Simulation summary

YAgSn in P6_3mc, no. 186
functional: DFT (r2SCAN)
formation enthalpy: -0.67 eV/atom

MgPd2 in Immm, no. 71
functional: DFT (r2SCAN)
formation enthalpy: -0.52 eV/atom

Nb2CS2 in R-3m, no. 166
functional: r2SCAN+D3
formation enthalpy: -1.01 eV/atom

KTl5S3 in Cm, no. 8
functional: DFT (r2SCAN)
formation enthalpy: -0.58 eV/atom

Cd(VO)2(PO4)2 in Fdd2
functional: r2SCAN+U
formation enthalpy: -2.40 eV/atom

TmPd4In3 in Im-3m, no. 229
functional: DFT-PBE
formation enthalpy: -0.63 eV/atom

SrLaRh in P-3m1, no. 164
functional: DFT-PBE
formation enthalpy: -0.33 eV/atom

ScPdZn2 in Cmcm, no. 63
functional: DFT (r2SCAN)
formation enthalpy: -0.56 eV/atom

NaGdSe2 in R-3m, no. 166
functional: DFT-PBE
formation enthalpy: -1.72 eV/atom

cesium tetrachlorogallate in I-4, no. 82
functional: optB86b-vdW
formation enthalpy: -1.73 eV/atom

Li2NiMnO4 in P2/c, no. 13
functional: DFT-PBE
formation enthalpy: -1.65 eV/atom

Li4AlNbO6 in C2, no. 5
functional: DFT (r2SCAN)
formation enthalpy: -2.71 eV/atom

TiV2Ni4Pd3 in Cm, no. 8
functional: DFT (r2SCAN)
formation enthalpy: -0.28 eV/atom

Li3BaMg2Sb3 in P-4m2, no. 115
functional: HSEsol
formation enthalpy: -0.80 eV/atom

Cs2SnF6 in Fm-3m
functional: DFT (r2SCAN)
formation enthalpy: -3.00 eV/atom

GdReO4Br2 in Cmcm
functional: r2SCAN+rVV10
formation enthalpy: -2.02 eV/atom

Cs2HgPdF6 in I4/mmm, no. 139
functional: r2SCAN+rVV10
formation enthalpy: -2.20 eV/atom

K2AgMnCl6 in P2_1/c, no. 14
functional: DFT-PBE
formation enthalpy: -1.34 eV/atom

Li2MgMn3N3 in P21/m
functional: DFT (r2SCAN)
formation enthalpy: -0.52 eV/atom

CsPbLaF6 in P3, no. 143
functional: r2SCAN+rVV10
formation enthalpy: -3.54 eV/atom

CaBiBr2 in P-3m1, no. 164
functional: r2SCAN+rVV10
formation enthalpy: -1.70 eV/atom

CaCo3O4 in Pmn2_1, no. 31
functional: r2SCAN+U
formation enthalpy: -1.70 eV/atom

BaAg2SnS4 in I222, no. 23
functional: HSEsol
formation enthalpy: -0.90 eV/atom

silicon arsenide in P2/m, no. 10
functional: DFT (r2SCAN)
formation enthalpy: -0.10 eV/atom